According to DFT (PBEsol), YIn₃O₆ (space group Pc) has a ΔH_mix relative to In₂O₃ (Pbcn) and Y₂O₃ (Pbcn) of 10.04 meV per atom.